According to DFT (PBEsol), Nb on Hf's site in a stack of amorphous HfO2 between TiN(001) electrodes (2.1 Å from the electrode's outer plane at interface 1, at a site bonded to 1 N + 5 O, 8.6×10¹³ per cm²) (remark: one site in one model; not checked against measurements) has a formation energy at the electrode's Fermi level (against bcc Nb and hcp Hf) of 2.45 eV.

According to LAK, F_O in an amorphous HfO2/amorphous SiO2 stack between TiN(001) electrodes with 1.7 excess O per nm² (9.0 Å from the electrode's outer plane at interface 2 (with the amorphous SiO2) and 1.8 Å from the boundary between the oxides, in the amorphous SiO2, at a site bonded to 2 Si, 8.6×10¹³ per cm²) (remark: one site in one model; includes a wider rearrangement of the stack; a lone defect's would differ; not checked against measurements) has a ΔEf at the gate-electrode Fermi level, F2 and O2 molecules as references of 1.75 eV.